DFT results

* Tb2CrGa6Ge2 in P4/mmm: PBE ΔE_f -0.37 eV atom⁻¹
* Cd2HgSeTe2 in P3m1: r2SCAN (remark: doubtful: it includes the strain energy of another functional's geometry) ΔE_f -0.48 eV atom⁻¹
* SnGe3Se4 in C2/m: AM05 ΔE_f -0.27 eV atom⁻¹
* HfTaO4 in P21/c, No. 14: revPBE (remark: doubtful: it includes the strain energy of another functional's geometry) ΔE_f -2.77 eV atom⁻¹